## CH<sub>2</sub>OH* dissociation to HCHO* + H* at the (111) surface of copper
non-spin-polarized r²SCAN+rVV10//rev-vdW-DF2 in VASP results
remark: the same calculation in rev-vdW-DF2 missed its lab check; these minima needn't be the lowest
forward barrier from the local minimum just before the transition state: 1.033 eV
reverse barrier from the local minimum just after the transition state: 1.036 eV

## CH<sub>3</sub>CHC* → CH<sub>2</sub>CHC* + H* reaction on Al<sub>3</sub>Ta(110)
non-spin-polarized r²SCAN+rVV10//rev-vdW-DF2 in VASP results
remark: the same calculation in rev-vdW-DF2 missed its lab check; these minima needn't be the lowest
forward barrier from the local minimum just before the transition state: 1.440 eV
reverse barrier from the local minimum just after the transition state: 0.282 eV

## reaction H2* + Cl* → HCl* + H* on Mo3Si(110)
non-spin-polarized r²SCAN+rVV10//rev-vdW-DF2 results
remark: the same calculation in rev-vdW-DF2 missed its lab check; these minima needn't be the lowest
forward barrier from the local minimum just before the transition state: 1.044 eV
reverse barrier from the local minimum just after the transition state: 0.054 eV

## RuO(OH)* → RuO* + OH* on RuAl(100)
non-spin-polarized r²SCAN+rVV10//rev-vdW-DF2 in VASP results
remark: the same calculation in rev-vdW-DF2 missed its lab check; these minima needn't be the lowest
forward barrier from the local minimum just before the transition state: 0.210 eV
reverse barrier from the local minimum just after the transition state: 0.348 eV

## the reaction cyclo[CH2CH2CH2CH2CH]* → cyclo[CH2CH2CH2CHCH]* + H* on TiN(100)
non-spin-polarized r²SCAN+rVV10//rev-vdW-DF2 in VASP results
remark: the same calculation in rev-vdW-DF2 missed its lab check; these minima needn't be the lowest
forward barrier from the local minimum just before the transition state: 1.161 eV
reverse barrier from the local minimum just after the transition state: 0.535 eV

## AlCl<sub>2</sub>* → AlCl* + Cl* reaction on NiAl(110)
non-spin-polarized r²SCAN+rVV10//rev-vdW-DF2 in VASP results
remark: the same calculation in rev-vdW-DF2 missed its lab check; these minima needn't be the lowest
forward barrier from the local minimum just before the transition state: 0.425 eV
reverse barrier from the local minimum just after the transition state: 0.014 eV

## conversion of adsorbed CH<sub>2</sub>C(O)O and adsorbed oxygen into adsorbed CHC(O)O and adsorbed OH on Mo(321)
non-spin-polarized r²SCAN+rVV10//rev-vdW-DF2 in VASP results
remark: the same calculation in rev-vdW-DF2 missed its lab check; these minima needn't be the lowest
forward barrier from the local minimum just before the transition state: 1.226 eV
reverse barrier from the local minimum just after the transition state: 0.560 eV

## CH<sub>2</sub>NH<sub>2</sub>* → CH<sub>2</sub>NH* + H* reaction on CoSi(100)
non-spin-polarized r²SCAN+rVV10//rev-vdW-DF2 in VASP results
remark: the same calculation in rev-vdW-DF2 missed its lab check; these minima needn't be the lowest
forward barrier from the local minimum just before the transition state: 1.016 eV
reverse barrier from the local minimum just after the transition state: 0.751 eV

## CH<sub>3</sub>NH<sub>2</sub>* → CH<sub>3</sub>* + NH<sub>2</sub>* on CoAl(110)
non-spin-polarized r²SCAN+rVV10//rev-vdW-DF2 results
remark: the same calculation in rev-vdW-DF2 missed its lab check; these minima needn't be the lowest
forward barrier from the local minimum just before the transition state: 2.182 eV
reverse barrier from the local minimum just after the transition state: 2.236 eV

## cyclo[CH(O)CHCHCHCHCH]* + O* → cyclo[CCHCH(O)CHCHCH]* + OH* on Ir(111)
non-spin-polarized r²SCAN+rVV10//rev-vdW-DF2 results
remark: the same calculation in rev-vdW-DF2 missed its lab check; these minima needn't be the lowest
forward barrier from the local minimum just before the transition state: 1.747 eV
reverse barrier from the local minimum just after the transition state: 0.885 eV

## CH<sub>2</sub>CC* → CHCC* + H* reaction on IrSi(011)
non-spin-polarized r²SCAN+rVV10//rev-vdW-DF2 in VASP results
remark: the same calculation in rev-vdW-DF2 missed its lab check; these minima needn't be the lowest
forward barrier from the local minimum just before the transition state: 1.191 eV
reverse barrier from the local minimum just after the transition state: 1.189 eV

## the reaction MoO2Cl2* + Si* → MoO2Cl* + SiCl* on tetragonal MoSi2(110)
non-spin-polarized r²SCAN+rVV10//rev-vdW-DF2 results
remark: the same calculation in rev-vdW-DF2 missed its lab check; these minima needn't be the lowest
forward barrier from the local minimum just before the transition state: 0.272 eV
reverse barrier from the local minimum just after the transition state: 0.025 eV

## reaction ring-C6* → chain-C6* on Al3Ti(110), chain-C6: a chain of bare carbon atoms, ring-C6: a ring of bare carbon atoms
non-spin-polarized r²SCAN+rVV10//rev-vdW-DF2 in VASP results
remark: the same calculation in rev-vdW-DF2 missed its lab check; these minima needn't be the lowest
forward barrier from the local minimum just before the transition state: 0.791 eV
reverse barrier from the local minimum just after the transition state: 0.217 eV

## CHCHCCC* → CHCHC* + C2* on NiSi(111)
non-spin-polarized r²SCAN+rVV10//rev-vdW-DF2 results
remark: the same calculation in rev-vdW-DF2 missed its lab check; these minima needn't be the lowest
forward barrier from the local minimum just before the transition state: 0.844 eV
reverse barrier from the local minimum just after the transition state: 1.300 eV

## CH<sub>3</sub>* → CH<sub>2</sub>* + H* reaction on Al<sub>3</sub>Sc(111)
non-spin-polarized r²SCAN+rVV10//rev-vdW-DF2 in VASP results
remark: the same calculation in rev-vdW-DF2 missed its lab check; these minima needn't be the lowest
forward barrier from the local minimum just before the transition state: 1.012 eV
reverse barrier from the local minimum just after the transition state: 1.325 eV

## reaction Ir(CH2CHCH2)* → Ir* + CH2CHCH2* on IrAl(110)
non-spin-polarized r²SCAN+rVV10//rev-vdW-DF2 results
remark: the same calculation in rev-vdW-DF2 missed its lab check; these minima needn't be the lowest
forward barrier from the local minimum just before the transition state: 0.633 eV
reverse barrier from the local minimum just after the transition state: 0.261 eV